Simulation summary

CoPt2NiAl4 (Amm2), +1.5% biaxial strain in the (001) plane
functional: r2SCAN
V/N: 13.3 Å3/atom

cesium lead tribromide (I4/mcm)
functional: CHGNet 0.3.0 (machine-learned potential)
structural energy difference relative to the Pnma form: 3.10 meV atom⁻¹

CoFe<sub>7</sub> (P2/m), ε<sub>biax</sub> = -0.8% in the (100) plane
functional: MACE-MPA-0 (machine-learned potential)
V/N: 11.7 Å3/atom

Sr2TiSnO6 (P4/mmm), on the lattice of Ba2TiSnO6
functional: LAK
remark: doubtful
harmonic average of the effective mass of holes over crystal directions: 1.165 m₀